{"compound": "Ir4F20 crystal", "system": "molecular crystal, space group P21/c, 2 formula units per primitive cell, hypothetical packing copied from the Rh analogue", "method": "rev-vdW-DF2", "remark": "the crystal's vibrations may need more k-points", "lowest zone-center optical phonon frequency [cm-1]": 29}